{"formula": "NaTaTeS", "sg": "R3m, #160", "xc": "r²SCAN", "heat of formation [eV atom⁻¹]": -0.94}
{"formula": "Ni3ZnInS2", "sg": "R-3m, #166", "xc": "r²SCAN", "V/N [Å³ per atom]": 15.1}
{"formula": "CaCuSi", "sg": "P63/mmc", "xc": "r²SCAN+rVV10", "lowest plasma energy ħω_p over all polarisations [eV]": 2.34, "flat-surface solar absorptance [%]": 39, "−ε′/ε″ (633 nm)": 0.70, "power reflection coefficient at 633 nm [%]": 61, "visible light transmittance of a film 10 nm thick [%]": 39, "polarised reflectance contrast ΔR at 633 nm [points]": 44}
{"formula": "LiPt2Zn", "sg": "Fm-3m, #225", "xc": "phonons alone in PBEsol, at 300 K", "300 K mean free path of conduction electrons [nm]": 33.0}
{"formula": "scheelite-type cesium perrhenate", "xc": "HSE06", "theoretical band gap E_g [eV]": 5.96}
{"formula": "LaSBr (lanthanum sulfide bromide)", "sg": "P2_1/c, #14", "case": "temperature: 300", "xc": "Boltzmann equation in PET-MAD, on a structure that the potential relaxed and DFT didn't", "κ_C/(κ_P + κ_C) at 300 K (phonon BTE, ML potential) [%]": 10, "fractional four-phonon scattering rate Γ_4/Γ_tot of heat-carrying phonons at 300 K from the Boltzmann transport equation (BTE) using an ML interatomic potential [%]": 8, "phonon MFP at 50% of cumulative κ_L at 300 K from the Boltzmann transport equation with an MLIP [nm]": 6.4}
{"formula": "NaAl6Ge", "sg": "Cmcm, #63", "xc": "r²SCAN+rVV10", "V/N [Å³ per atom]": 17.7}
{"formula": "Tl2O (thallium(I) oxide)", "sg": "P6_3/mmc, #194", "xc": "r²SCAN", "electronic contribution to the dielectric constant from r2SCAN": 10.06}